Computed values

Task: estimate the B2GP-PLYP-D3(BJ)//ωB97X-D3(BJ) result for the gas-phase dissociative electron attachment e⁻ + Ru(CO)(N2) → Ru(N2)⁻ + CO (remark: not checked against measurements).
Answer: thermodynamic threshold energy at 0 K 1.42 eV

Q: What does DFT-r2SCAN give for the Al vacancy on Al-terminated fluorite PtAl2(111) (most stable bulk-truncated termination) (remark: this method missed its lab check on pure metals' adatoms)?
A: The migration barrier is 1.04 eV and the activation energy for diffusion (formation + migration), stoichiometric crystal at 300 °C is 2.13 eV.

Task: estimate the ωB97X-D3(BJ) result for the [HfCl₄···cyclo-(OSiH₂OSiH₂OSiH₂)]‡ transition state on the gas-phase pathway to Hf(OSiH₂OSiH₂OSiH₂Cl)Cl₃ (singlet path; second reactant: a molecular model of a siloxane ring of three Si; surface modeled: silica).
Answer: length of the forming Si–Cl bond 2.29 Å and forming-bond Si-Cl Mayer BO 0.69

Q: What does rev-vdW-DF2 give for the band of the symmetric C-H stretch of CH2 bonded to two C (mixed with the symmetric C-H stretch of CH3 bonded to C; one mode per cell) at the reacting site after the step O-H* + Si(nPr)Cl3 → O-Si(nPr)Cl2* + HCl on SiO₂(101) (α-cristobalite, 4.9 single silanols/nm²) (cell covering 1.6 square nanometres) (remark: not checked against measurements; the product may have lower forms)?
A: The integrated IR absorption intensity per cell, polarised along the surface normal is 8.1 km/mol.